Calculated properties

Q: What does DFT-PBEsol give for CaSnO3 (P4/mbm) (on the lattice of CaZrO3)?
A: The me* is 0.27 m_e.